First-principles data

amorphous Al2O3 with 7.2 OH per nm², reaction InMe3 → InC2H6* + CH3* (InMe3 = trimethylindium), 1.11 nm² cell | HSE06-D3(BJ)//r2SCAN+rVV10 (remark: r2SCAN+rVV10 missed its lab check on barriers; includes a surface proton's move; one patch of a glass that a learned potential made; the slab has a lower form) | activation barrier (from the adsorbed state): 0.44 eV
2H-tungsten diselenide (P63/mmc), Al at an interstitial site | DD-RSH-CAM | distance from the Al atom to its nearest neighbour, Se (charge +3): 2.51 Å | distance from the Al atom to its nearest neighbour, Se (charge +2): 2.55 Å
freestanding (011)-oriented ZrO2 thin film 8 cation layers thick, cut from the ferroelectric orthorhombic Pca2_1 phase, biaxially strained by -3%, positive and negative faces capped with OH⁻ and H⁺ respectively, 1 of each per 36 Å² cell, polar axis [001] | one-shot HSE06 on r2SCAN+rVV10 orbitals and geometries (remark: not checked against measurements; it may have no barrier to the lower form; sensitive to the arrangement of H; only metastable; the k-mesh can miss a band edge) | ionisation energy (polarization's positive face): 7.49 eV | ionisation energy (polarization's negative face): 6.47 eV | electron affinity (polarization's positive face): 2.68 eV | electron affinity (polarization's negative face): 1.65 eV | computed band gap (counting any surface states): 4.81 eV
quartz (silicon dioxide) (P3221), defect pair of substitutional B on the Si site and F at an interstitial site, charge -1, spin 1/2, about C1 symmetry, nucleus: F with 1 Si at 1.64 Å, part of the defect, 2.36 Å from the atom with the most spin | PBEsol on HSE06 geometries | net spin on the atom (in its Voronoi cell): 0.006 electrons
a-InGaO (In:Ga = 1:1), O atom (bonded to 2 In and 1 Ga; to 1 In and 2 Ga without the defect; 2.51 Å from the defect) at an O vacancy holding one H (charge +1; as H on metal; the missing O was bonded to 2 In and 2 Ga; nearest metals In at 2.2 Å, Ga at 2.4 Å, Ga at 2.4 Å, In at 2.8 Å and Ga at 3.4 Å) | HSE06 on r2SCAN geometries (remark: such values missed their lab check; a learned potential made the glass) | quadrupole coupling C_Q of ¹⁷O: 4.57 MHz
HfF4(100) slab with one more HfF4 unit, reaction HfCl4* → HfCl4(g) at the added Hf atom (originally bonded to 6 F), 1.52 nm² supercell | rev-vdW-DF2//r2SCAN+rVV10 (remark: not checked against measurements; a state may be metastable) | desorption energy of the etch product: 1.08 eV
rutile stannic oxide (P42/mnm), oxygen–tin divacancy, in the q = -2 charge state | r2SCAN | Bader charge of Sn (one atom 4.6 Å from the defect's centre): 2.55 e
bare Ru(0001) surface, band of the Ru-O stretch of O bonded to Mo and Ru (the lower in wavenumber of 2 such; one mode per cell) at the reacting site after the step MoO2Cl2 → MoO2Cl* + Cl*, 1.0 nm² surface cell | rev-vdW-DF2 (remark: such values missed their lab check in r2SCAN+rVV10; the product may have lower forms) | harmonic wavenumber: 377 cm-1
polar orthorhombic (Pca21) HfO2 with Y on 6.25% of the cation sites, Ti on 3.12% of the cation sites and compensating vacancies on 1.56% of the O sites, stress-free, one quasi-random Hf29Y2TiO63 cell | LDA (remark: not checked against measurements) | Hill bulk modulus: 233 GPa | Hill shear modulus: 109 GPa
silicon, Ru at an interstitial site, charge -1, spin 1/2, about D2d symmetry, nucleus: Si with 4 Si at 2.35 to 2.36 Å, 5.94 Å from the atom with the most spin, mean of 4 alike | HSE06 | net spin on the atom (in its Voronoi cell): -0.003 electrons | net s spin on the atom (in its PAW sphere): -0.001 electrons
GaN(0001) surface with hydrogen adatoms, neutral Zn atom on Ga's site, H on 3 of every 4 surface atoms, 1.05 nm² slab cell | rev-vdW-DF2//r2SCAN+rVV10 (remark: r2SCAN+rVV10 missed its lab check; the polar slab has an unscreened field) | segregation energy from the fifth atomic layer to the top atomic layer (a covered site) (negative if favourable): 0.22 eV | segregation energy from the fifth atomic layer to the top atomic layer (a threefold site) (negative if favourable): -0.51 eV | segregation energy from the fifth atomic layer to the third atomic layer (negative if favourable): -0.01 eV
second intermediate in the aqueous cleavage of the Ge-O bond of Ge(OH)2F-OSiH3 (a cluster model of SiGe's oxide) by H2O2 (keeping its O-O bond), 3 further explicit waters, etchant at 1 mol/L, associative path; at this point: adduct | ωB97M-V/SMD//B3LYP-D4 | Ge-O Wiberg bond order (bond to the leaving group): 0.36 | intrinsic atomic orbital charge on the central Ge: 1.78 e | intrinsic atomic orbital charge on the leaving O: -0.84 e
amorphous Si3N4 surface with 4.3 NH2 nm⁻² and 4.3 NH nm⁻², reaction N-H* + MoO2Cl2 → N-MoO2Cl* + HCl at a full inhibitor layer of methanesulfonic acid (bound by MeSO3H + NH2* → CH3SO3* + NH3; 3.4 per nm²), surface cell area 1.16 nm² | rev-vdW-DF2//r2SCAN+rVV10 (remark: not checked against measurements; its edge-sharing tetrahedra may be unusually reactive; one patch of a glass that a learned potential made; the slab has a lower form) | transition-state energy (relative to the separated reactants): 1.17 eV | activation barrier (from the adsorbed state): 1.75 eV | reaction energy (from the separated reactants to the adsorbed products): 0.22 eV | reaction energy (from the separated reactants to the separated products): 0.49 eV
amorphous In-Ga-Zn-O (In:Ga:Zn = 2:3:1), Ga atom (neighbours O at 1.83, 1.83 and 1.94 Å; nearest metal Ga at 2.75 Å; 1.85 Å from the defect) with the most spin in its sphere at an O vacancy (charge +1; the missing O was bonded to 2 Ga and 1 Zn; nearest metals Ga at 1.8 Å, Ga at 1.8 Å, Zn at 2.7 Å, Ga at 3.5 Å and Zn at 3.5 Å) | LAK on r2SCAN geometries (remark: not checked against measurements; a learned potential made the glass; the isotropic part lacks core polarization; this form is never the stable one in HSE06) | isotropic ⁶⁹Ga hyperfine coupling: 815 MHz | principal ⁶⁹Ga hyperfine value (smallest in size): 747 MHz | principal ⁶⁹Ga hyperfine value (middle in size): 755 MHz | principal ⁶⁹Ga hyperfine value (largest in size): 943 MHz
Mo(OH)⁻ formation by gas-phase elimination of atomic O from MoO(OH)⁻ | ωB97M-V//ωB97X-D3(BJ) (remark: not checked against measurements) | dissociation energy at 0 K: 6.83 eV
Si(001)/Si4O5N2 system, Si dangling bond (backed by three Si, a centre of the Pb family) near the interface, 0.9 Å into the Si from interface 1, total charge 0, reaction: Si• + HF → Si-F + H | RPBE + transition-state theory with a kT/h prefactor (remark: one path at one site in one model; a route with other bond changes is lower; the released atom ends up bonded, not free; not checked against measurements) | log10 of the zero-point-corrected forward rate per second (at 125 °C): 8.7 | log10 of the zero-point-corrected forward rate per second (at 400 °C): 10.6 | log10 of the zero-point-corrected reverse rate per second (at 125 °C): -0.5 | log10 of the zero-point-corrected reverse rate per second (at 400 °C): 5.2
amorphous InGaZnO4 of low density (4.75 g/cm³), O atom (bonded to 2 In and 2 Zn; 3.41 Å from the defect) at an O vacancy (charge +2; the missing O was bonded to 3 In; nearest metals In at 2.2 Å, In at 2.3 Å, In at 2.6 Å, Ga at 3.3 Å and Zn at 3.7 Å) | LAK on r2SCAN geometries (remark: such values missed their lab check; a learned potential made the glass; includes a lasting rearrangement of the glass) | quadrupole coupling C_Q of ¹⁷O: -3.21 MHz
LuAuSi (P-6m2), after r2SCAN structural relaxation | PBEsol + Boltzmann transport with a constant mean free path (remark: the same calculation in r2SCAN missed its lab check; the mean Hall coefficient's sign depends on the scattering that is assumed) | ordinary weak-field Hall coefficient at 295 K (negative if electron-like) (field along a): -26.0 ×10⁻¹⁰ m³/C | ordinary weak-field Hall coefficient at 295 K (negative if electron-like) (field along c): 6.50 ×10⁻¹⁰ m³/C | ordinary weak-field Hall coefficient at 295 K (negative if electron-like) (averaged over directions): -15.1 ×10⁻¹⁰ m³/C
fragmentation of an isolated MnH(CO)3 molecule into MnH(CO)2⁻ and CO upon electron attachment | ωB97M-V//ωB97X-D3(BJ) (remark: not checked against measurements; a ground state's spin is unsure; spin-contaminated) | thermochemical threshold energy at 0 K: -0.49 eV
bilayer of WSSe (S-W-Se from the bottom) on MoSSe (Se-Mo-S from the bottom) midway between AbA BaB and AbA CbC stacking, stacking sequence read from the bottom up, capital letters denote anions, lattice-matched by strain | rev-vdW-DF2 (remark: not checked against measurements) | electrostatic potential step (vacuum above minus below): 13.7 mV
WSi2 (I4/mmm), free-standing 0.68 nm thick (110) film, 3 atomic layers, 300 K, current along [1-1-1] | PBEsol + non-self-consistent spin-orbit coupling on rescaled r2SCAN geometries (remark: not checked against measurements) | ballistic conductance per width: 6.79 G₀/nm | ballistic conductance per cross-sectional area: 0.773 ×10¹⁵ S/m² | ratio to the bulk's ballistic conductance per area: 4.72 | ratio to the bulk's conductivity (at the same constant relaxation time): 2.28
Al(110) + 1.1 S/nm² (adsorbed on the bare surface), reaction 1/2 S2(g) → S(surface), 0.90 nm² supercell | RPBE//r2SCAN+rVV10 (remark: r2SCAN+rVV10 missed its lab check) | mean reaction energy (from zero up to this coverage): -2.15 eV
hydroxylated MgO(111), with 13.1 bridging OH per nm², N atom (in C6H6N; bonded to H and C, and to 3 Mg of the surface; donating 2 H bonds to O) of the adsorbed product of the step OH* + aniline → NHPh* + H2O, coverage 1.09 per nm² | HSE06 ΔSCF on r2SCAN+rVV10 geometries (remark: the product may have lower forms) | core-level N 1s binding energy (from the vacuum level of the adsorbate-free surface, calibrated to one measured line): 400.06 eV
the reaction CH2CH(CH2)OH* → CH2C(CH2)OH* + H* on Ir(111) | r2SCAN+rVV10//rev-vdW-DF2 (remark: the same calculation in rev-vdW-DF2 missed its lab check) | activation barrier from the adsorbed reactant: 0.63 eV
reaction Al(dmap)Cl2* → AlCl2* + dmap* on Al/Ni-terminated NiAl(110), dmap: 1-dimethylamino-2-propoxide | harmonic transition-state theory on optB88-vdW//rev-vdW-DF2 (remark: the same calculation in rev-vdW-DF2 missed its lab check on barriers; an adsorbate has partly split; DFT didn't follow the whole path) | log10 of the forward rate constant in s⁻¹ (200 °C): 0.1 | log10 of the forward rate constant in s⁻¹ (300 °C): 2.4 | log10 of the forward rate constant in s⁻¹ (400 °C): 4.0
gas-phase protolysis Ni(acac)2 + N2H4 → Ni(NH2NH)(acac) + Hacac, Hacac: acetylacetone (enol), acac: acetylacetonate | PBE0-D3(BJ)//ωB97X-D3(BJ) (ωB97X-V for some structures) (remark: the same calculation in ωB97M-V missed its lab check on transition metals' reaction enthalpies; a ground state's spin is unsure) | reaction enthalpy at 298 K: 72.8 kJ/mol
initially bare Si0.5Ge0.5(100), with buckled dimers (p(2×2)), after adsorbing 4.9 Br per nm², reaction 1/2 Br2(g) → Br(surface), 1.23 nm² supercell | HSE06//r2SCAN+rVV10 (remark: r2SCAN+rVV10 missed its lab check on metals; one random arrangement of the alloy) | mean reaction energy (from zero up to this coverage): -2.01 eV | mean reaction energy (from 3.3 per nm² up to this coverage): -1.89 eV
symmetric Σ = 67 (337) [1-10] tilt boundary in fcc silver | r2SCAN (remark: a lower structure may exist; may depend on the cell's size) | radius of the largest interstitial hole, to the nearest nucleus: 2.21 Å
SiH4 adsorbate on a clean In0.5Ga0.5As(110) substrate, 0.69 intact molecules per nm² | RPBE-D3//r2SCAN+rVV10 (remark: the same calculation in r2SCAN+rVV10 missed its lab check; the alloy is an ordered stand-in) | adsorption energy (negative if bound): -0.25 eV
the reactant complex of the gas-phase oxidative addition Ru(CO)4 + H2O → RuH(OH)(CO)4, singlet | ωB97X-D3(BJ) | entropy at 298 K and 1 bar relative to the separated reactants: -126.7 J/(mol K) | total Hirshfeld charge on the first reactant's atoms: -0.15 e
an isolated pair of neutral Ne and Au atoms, lowest electronic state found, relative to the separate atoms | scalar-relativistic CCSD(T) (remark: not checked against measurements) | interaction energy (1.3 Å apart): 23.89 eV | interaction energy (1.4 Å apart): 15.16 eV | interaction energy (1.5 Å apart): 9.704 eV | interaction energy (1.6 Å apart): 6.299 eV | interaction energy (1.8 Å apart): 2.806 eV | interaction energy (2 Å apart): 1.349 eV
4H-SiC(0001) surface whose top silicon atoms each carry one chemisorbed OH, Si atom (in C3H9Si; bonded to 3 C, and to O of the surface) of the adsorbed product of the step O-H* + SiMe3(NMe2) → O-SiMe3* + HNMe2, areal coverage of 1.02 per square nanometer | PBEsol ΔSCF on r2SCAN+rVV10 geometries (remark: not checked against measurements; an idealized termination; the product may have lower forms) | core-level Si 2p3/2 binding-energy shift (relative to Si bonded to N and 3 C in gaseous SiMe3(NMe2)): -0.16 eV